First-principles data

With RPBE on r²SCAN geometries, we obtain for dissolved Hf in IrO2 in P42/mnm (rich limits set by the pure elements or spontaneous vacancies, ignoring other compounds) (remark: the same calculation in r2SCAN missed its lab check; this route is in doubt) an equilibrium Ea for Ir-vacancy-assisted diffusion from the ground-state site, Ir-rich of 6.26 eV and an equilibrium activation energy Q for diffusion via Ir vacancies in the O-rich limit, measured from its lowest-energy site of 4.44 eV.